Calculated properties

## monoclinic HfO₂ (P2₁/c), point defect Mg(Hf), net charge 0 e
r2SCAN results
atoms-in-molecules (AIM) charge of one hafnium atom 3.7 Å from the defect's center: 2.61 e
atoms-in-molecules (AIM) charge of one hafnium atom 3.8 Å from the defect's center: 2.63 e
atoms-in-molecules (AIM) charge of one oxygen atom 4.5 Å from the defect's center: -1.31 e

## hydroxylated α-cristobalite SiO₂(101) (single silanols, 4.9 OH/nm²), Hf atom (in Cl3H3HfO4Ta; bonded to 2 O and 3 Cl, and to O of the surface) of the adsorbed product of the step Ta-O-H* + HfCl4 → Ta-O-HfCl3* + HCl (earlier: TaCl5 binds at O-H and loses Cl as HCl, then H2O replaces the grafted group's Cl with OH, releasing HCl (four times)), adsorbate coverage of 0.61 per nm²
r2SCAN on r2SCAN+rVV10 geometries results
remark: the product may have lower forms
ground-state Bader charge of Hf: 2.48 e
Q_Bader of Hf (final state, incl. core-hole charge): 2.53 e
extra electrons in the adsorbate's Bader volumes with the core hole relative to the ground state (overestimate of charge transfer): 0.14

## HfZrO₄ (hafnium zirconium oxide) (Pc), point defect Hᵢ, polar orthorhombic, layer-by-layer Hf/Zr ordering on (001), defect charge +1
r2SCAN results
atoms-in-molecules (AIM) charge of one hafnium atom 2.7 Å from the defect's center: 2.65 e
atoms-in-molecules (AIM) charge of one oxygen atom 2.7 Å from the defect's center: -1.34 e
Hf Bader charge averaged over 2 atoms located 2.8 Å from the center of the defect: 2.65 e
atoms-in-molecules (AIM) charge of one zirconium atom 2.9 Å from the defect's center: 2.67 e
atoms-in-molecules (AIM) charge of one oxygen atom 3.0 Å from the defect's center: -1.32 e
atoms-in-molecules (AIM) charge of one oxygen atom 3.3 Å from the defect's center: -1.32 e